Computed values

Na₂SiSeO₆ [R3], (112̄0)-plane biaxial strain: +2.25%, cell clamped out of plane; r2SCAN0; calculated Eg (direct) 6.436 eV; strain-induced change in total energy 8.554 meV/atom; mean biaxial stress (tension positive) 5.609 GPa
Pd2PtAu [P4/mmm]; HSE06; lowest ω_opt(Γ) (< 0 if imaginary) 76.04 1/cm
ZrO₂ (zirconium(IV) oxide) [Pbca]; PBEsol; lowest ω_opt(Γ) (< 0 if imaginary) 96.14 1/cm; ⟨ε∞⟩ 4.842; directionally averaged long-wavelength refractive index 2.200; vs lab value: ZrO2 (phase not stated): electronic permittivity = 4.8 (from refractive index squared), refractive index = 2.19 (average index)
ordered Hf₀.₂₅Ti₀.₇₅S₂ [R3̄m]; LDA (remark: doubtful: it includes the strain energy of another functional's geometry); E_f -1.57 eV per atom
RbLiCdS₂ [P3m1]; LDA; volume 22.8 Å³ per atom
Na₂GeMoN₄ [I4̄]; r2SCAN+D3(BJ)-ATM; ε(0) 12.2
Ba₂YAg₅S₆ [C2/m]; PBEsol; E_f -1.10 eV per atom
In₃Ga₃Sb₅P [Cm]; r2SCAN+SOC (remark: doubtful: it includes the strain energy of another functional's geometry); excess enthalpy over a mechanical mixture of Cm InGaP₂ and Cm InGaSb₂ 37.73 meV/atom